r2SCAN predicts that NbPt6Sn in #123 has a C33 of 315.0 GPa, a C44 of 60.42 GPa, a νH of 0.361, an isotropic aggregate VP of 4.290 km/s, a transverse sound velocity vt of the polycrystalline aggregate of 2.000 km/s and a θD^el of 265.8 K.
r2SCAN gives SrCuSn in #194 a C33 of 60.66 GPa, a C44 of 25.13 GPa, a νH of 0.320, an isotropic aggregate VP of 3.706 km/s, a transverse sound velocity vt of the polycrystalline aggregate of 1.909 km/s and a θD^el of 211.4 K.
r2SCAN predicts that Ti3Mo4 in #139 has a C33 of 266.7 GPa, a C44 of 65.24 GPa, a νH of 0.307, an isotropic aggregate VP of 6.053 km/s, a transverse sound velocity vt of the polycrystalline aggregate of 3.196 km/s and a θD^el of 422.4 K.
PBEsol gives Ti2CoSi2 in #127 a C33 of 292.3 GPa, a C44 of 141.1 GPa, a νH of 0.225, an isotropic aggregate VP of 8.100 km/s, a transverse sound velocity vt of the polycrystalline aggregate of 4.824 km/s and a θD^el of 668.9 K.
r2SCAN gives LaCuAl4Ge2 in R-3m a C33 of 168.0 GPa, a C44 of 57.40 GPa, a νH of 0.221, an isotropic aggregate VP of 5.888 km/s, a transverse sound velocity vt of the polycrystalline aggregate of 3.525 km/s and a θD^el of 429.2 K.
r2SCAN+D3(BJ) predicts that Hf2S3Te in #156 (cell parameters taken from Pt2S3Te) has a C33 of 185.8 GPa, a C44 of 63.80 GPa and a νH of 0.298.
PBEsol predicts that GaAl4BP6 in #156 (cell parameters taken from GaAl4BAs6) has a C33 of 137.4 GPa, a C44 of 41.77 GPa, a νH of 0.182, an isotropic aggregate VP of 6.727 km/s, a transverse sound velocity vt of the polycrystalline aggregate of 4.193 km/s and a θD^el of 495.8 K.
PBEsol gives Ni5GaP in #123 a C33 of 324.0 GPa, a C44 of 111.2 GPa, a νH of 0.297, an isotropic aggregate VP of 6.415 km/s, a transverse sound velocity vt of the polycrystalline aggregate of 3.449 km/s and a θD^el of 512.9 K.
PBEsol gives Mg2ZrAu in #139 (cell parameters taken from Mg2ZrCu) a C33 of 112.8 GPa, a C44 of 68.23 GPa, a νH of 0.340, an isotropic aggregate VP of 4.469 km/s, a transverse sound velocity vt of the polycrystalline aggregate of 2.198 km/s and a θD^el of 276.4 K.
HSE06 gives InB2NSb2 in P3m1 a C33 of 238.8 GPa, a C44 of 51.50 GPa, a νH of 0.233, an isotropic aggregate VP of 5.573 km/s, a transverse sound velocity vt of the polycrystalline aggregate of 3.290 km/s and a θD^el of 418.9 K.
PBEsol predicts that ZrW2 in #194 has a C33 of 349.3 GPa, a C44 of 70.44 GPa, a νH of 0.331, an isotropic aggregate VP of 4.928 km/s, a transverse sound velocity vt of the polycrystalline aggregate of 2.477 km/s and a θD^el of 314.6 K.
HSE06 gives Ti2Al2WRu3 in #99 a C33 of 343.8 GPa, a C44 of 109.8 GPa, a νH of 0.285, an isotropic aggregate VP of 6.342 km/s, a transverse sound velocity vt of the polycrystalline aggregate of 3.479 km/s and a θD^el of 476.6 K.